Computed values

Task: estimate the r2SCAN+U result for CrMn3O6 (space group #1) (remark: the magnetic order is undecided).
Answer: maximum on-site magnetic moment 3.85 μB, μ_0M 1.71 T and magnitude of the spin polarisation P at the Fermi energy 100 %

Q: What does r2SCAN+U give for NaMn2O4 (space group C2/m)?
A: The maximum on-site magnetic moment is 3.98 μB, the μ_0M is 0.00 T and the magnetic energy difference ΔE = E_other − E_FM (lowest-energy other order) is -13 meV per magnetic atom.

Q: What does r2SCAN+U give for FeMo2O6 (space group P42/mnm)?
A: The maximum on-site magnetic moment is 3.94 μB, the μ_0M is 0.23 T and the magnetic energy difference ΔE = E_other − E_FM (lowest-energy other order) is -114 meV per magnetic atom.

Task: estimate the r2SCAN+U+rVV10 result for RbCrCl3 (space group I4/mcm).
Answer: maximum on-site magnetic moment 3.47 μB, μ_0M 0.38 T, magnitude of the spin polarisation P at the Fermi energy 100 % and magnetic energy difference ΔE = E_other − E_FM (lowest-energy other order) 9.7 meV per magnetic atom

Task: estimate the DFT (PBE) result for CrF6Rb2 (space group #225).
Answer: maximum on-site magnetic moment 1.58 μB, μ_0M 0.14 T and magnetic energy difference ΔE = E_other − E_FM (lowest-energy other order) 1 meV per magnetic atom

Task: estimate the DFT (PBE) result for Cs6Te2Tl (space group #71).
Answer: maximum on-site magnetic moment 0.94 μB, μ_0M 0.00 T and magnetic energy difference ΔE = E_other − E_FM (lowest-energy other order) -107 meV per magnetic atom

Q: What does DFT (r2SCAN) give for AgO6P2 (space group #14)?
A: The maximum on-site magnetic moment is 0.53 μB, the μ_0M is 0.09 T and the magnetic energy difference ΔE = E_other − E_FM (lowest-energy other order) is 0.0 meV per magnetic atom.

Task: estimate the DFT (r2SCAN) result for TiNbVAl (space group F-43m).
Answer: maximum on-site magnetic moment 2.10 μB, μ_0M 0.18 T and magnitude of the spin polarisation P at the Fermi energy 99 %

Q: What does r2SCAN+U give for 12R-Ba4CeMn3O12?
A: The maximum on-site magnetic moment is 2.55 μB, the μ_0M is 0.00 T and the magnetic energy difference ΔE = E_other − E_FM (lowest-energy other order) is -28 meV per magnetic atom.

Task: estimate the DFT (r2SCAN) result for CrLi2N2 (space group #137) (remark: the magnetic order is undecided).
Answer: maximum on-site magnetic moment 1.73 μB, μ_0M 0.50 T, magnitude of the spin polarisation P at the Fermi energy 100 % and magnetic energy difference ΔE = E_other − E_FM (lowest-energy other order) 1 meV per magnetic atom

Task: estimate the DFT (r2SCAN) result for CrNbO4 (space group Cmmm).
Answer: maximum on-site magnetic moment 2.41 μB, μ_0M 0.00 T and magnetic energy difference ΔE = E_other − E_FM (lowest-energy other order) -5 meV per magnetic atom

Q: What does DFT (r2SCAN) give for BaKO4Os (space group #107)?
A: The maximum on-site magnetic moment is 1.10 μB, the μ_0M is 0.00 T and the magnetic energy difference ΔE = E_other − E_FM (lowest-energy other order) is -181 meV per magnetic atom.

Task: estimate the r2SCAN+U result for FeInMnO4 (space group #160).
Answer: maximum on-site magnetic moment 4.02 μB, μ_0M 0.00 T and magnetic energy difference ΔE = E_other − E_FM (lowest-energy other order) -158 meV per magnetic atom

Q: What does hybrid DFT (HSE06) give for Yb2VO4 (space group P42/ncm)?
A: The maximum on-site magnetic moment is 1.48 μB and the μ_0M is 0.14 T.

Task: estimate the r2SCAN+rVV10 result for Be2CMn5N (space group #25).
Answer: maximum on-site magnetic moment 3.76 μB, μ_0M 0.42 T and magnitude of the spin polarisation P at the Fermi energy 7 %

Task: estimate the r2SCAN+U result for CsFe4KO7 (space group #216).
Answer: maximum on-site magnetic moment 3.66 μB, μ_0M 0.00 T and magnetic energy difference ΔE = E_other − E_FM (lowest-energy other order) -203 meV per magnetic atom